compound, space group, method, lowest optical phonon at the zone centre (negative if imaginary) [cm⁻¹]
hexagonal K₄MgCdSn₂, "P6̄m2, No. 187", PET-MAD-S 1.6 (machine-learned potential), 36.81